Calculated properties

We ran PBE+D4 on B₂AsSb (space group R3m) and found that its formation enthalpy is 0.25 eV/atom.